First-principles data

- Ca2Au7Ga2 (C2/m): DFT-r2SCAN E_form -0.49 eV per atom
- ordered BaTe0.5S0.5 (P4/mmm): r²SCAN+rVV10 shifted to the HSE06 gap refractive index at 589 nm (E ⊥ c) 2.41, RI at 589 nm (along c) 2.38
- BaMg2ZnSe4 (Cmcm): r²SCAN+rVV10 CBM effective mass 0.58 m_0
- Ba3In2NpO9 (P-3m1): DFT-r2SCAN calculated lowest direct bandgap 2.31 eV, calculated electronic band gap E_g with SOC included 1.94 eV
- Fe2Pd6B (Fm-3m): DFT-r2SCAN Fe 3d electron count per atom (filled states) 6.3, occupied Fe 3d band center relative to the Fermi level -3.98 eV, Pd 4d electron count per atom (filled states) 9.3, occupied Pd 4d band center relative to the Fermi level -3.46 eV, B 2p electron count per atom (filled states) 2.3, occupied B 2p band center relative to the Fermi level -5.58 eV
- CaNi2Sb2 (C2/m): DFT-HSE06 calculated electronic band gap E_g with SOC included 0.00 eV
- Zn3Al4 (C2/m): DFT-r2SCAN hyperbolic bandwidth 0.00 eV, interband ε_2 averaged over 800–2500 nm 89
- MnHfV2O6 (P1): r²SCAN+U elastic stiffness C44 73.7 GPa, elastic stiffness C55 73.3 GPa, elastic stiffness C66 79.8 GPa, elastic stiffness C14 0.4 GPa, elastic stiffness C15 1.5 GPa, elastic stiffness C16 -0.5 GPa
- CsCu2AtCl2 (P2_1/m): r²SCAN+rVV10 Cs 5p electron count per atom (filled states) 6.0, cesium 5p band centre (filled states only, valence band top at zero) -8.08 eV, Cu 3d electron count per atom (filled states) 9.8, copper 3d band centre (filled states only, valence band top at zero) -1.17 eV, At 6p electron count per atom (filled states) 5.3, astatine 6p band centre (filled states only, valence band top at zero) -2.89 eV
- ordered Cd0.5Zn0.5Te0.75Se0.25 (C2): r²SCAN+rVV10 bandgap pressure coefficient α_P 66.5 meV/GPa, calculated ∂E_g/∂(ln V) -3.33 eV, calculated hydrostatic deformation potential of the lowest direct gap (dE/d ln V) -3.33 eV, inverse volume compressibility 50.2 GPa
- Mg5Pd6Cu (Immm): DFT-r2SCAN Cu-site V_zz 0.71 ×10²¹ V/m², η of the EFG at Cu 0.61, magnitude of the Cu quadrupole coupling constant 3.78 MHz, maximum copper nuclear quadrupole resonance (NQR) frequency 2.00 MHz
- ordered Sn0.5Ge0.5F3 (C2/c): r²SCAN with spin–orbit coupling valence-band spin-splitting energy 0.00 meV, VB spin-splitting coefficient α 0.00 eV Å, CB spin splitting 0.00 meV, k-linear conduction-band spin-splitting coefficient 0.00 eV Å